First-principles data

[SevenNet-0 (machine-learned potential)] YScSiO5 in C2, No. 5, Cl on the O site (ClO) (site 3 of 10), 1-in-20 replacement: substitution energy = 4.2 eV
[DFT (PBE)] copper indium aluminum oxide Cu3In2AlO6, slab cut parallel to the (100) plane, roughly 14 angstroms thick, using the ordered phase's crystallographic axes: electron affinity = 5.8 eV
[LAK] rock-salt LiCl in Fm-3m, (001) surface, 15.4 Å film: ionization potential = 7.5 eV
[r2SCAN meta-GGA] cadmium zinc telluride CdZn2Te3 in P3m1, No. 156: lattice constant a = 4.418 Å, lattice constant c = 10.90 Å
[WC] (110) CsCl-type ScCd surface, film thickness 14.8 Å: density of states within about 0.2 eV of the Fermi level = 1.266 states/eV per atom
[r2SCAN+rVV10] skippenite (Bi2Se2Te) in R-3m, neutral Se vacancy, 35-atom cell, from the pure elements (remark: doubtful: it includes the strain energy of another functional's geometry): formation energy = 1.9 eV
[r2SCAN meta-GGA] rhombohedral bismuth ferrite, neutral Fe vacancy (VFe), calculated in a cell of 30 atoms: mean outward shift of the defect site's first shell of neighbours = 0.192 Å, largest shift of a host atom = 0.269 Å
[PBE+D3(BJ)] ZrTe2 in P-3m1, sheet, 3 layers: work function = 4.9 eV
[RPBE] (11-20) BAlAsSb surface in R3m, No. 160, film thickness 3.8 Å: ionization potential = 5.2 eV
[PBE0@PBE] (10-10) ZrSiC2 surface in P63mc, No. 186, film thickness 8.5 Å: theoretical band gap = 1.4 eV
[r2SCAN+D3(BJ)] PbGa2GeTe2 in C2/m: density of states within about 0.4 eV of the Fermi level = 0.069 states/eV per atom
[DFT (PBEsol)] BaSrMgTeO6 in F-43m, No. 216, neutral Te vacancy (VTe), calculated in a cell of 40 atoms: mean outward shift of the defect site's first shell of neighbours = 0.035 Å, largest shift of a host atom = 0.217 Å
[PBE+D3] BiSbSTe2 in Cm, No. 8 (remark: doubtful: the gap is so narrow that the bands may be inverted): hole mass (harmonic mean over directions) = 0.143 m_e
[r2SCAN meta-GGA] magnesium cadmium zinc oxide Mg2CdZn2O5 in Cm, No. 8, neutral antisite Cd on the Zn sublattice (CdZn) (site 1 of 2), calculated in a cell of 30 atoms: mean outward shift of the defect site's first shell of neighbours = 0.179 Å, largest shift of a host atom = 0.188 Å
[DFT (PBE)] CaF2-type nickel disilicide, Mn on the Ni site (MnNi), 1-in-8 replacement: density of states within about 0.4 eV of the Fermi level = 0.259 states/eV per atom
[DFT-LDA] PtCuSn2 intermetallic, slab cut parallel to the (10-10) plane, around 11 angstroms thick, outermost tin swapped out for germanium: mean distance to the nearest neighbour = 2.565 Å, height between the outermost atoms = 8.387 Å, distance from a replaced site to the nearest atom of the rest of the film = 2.480 Å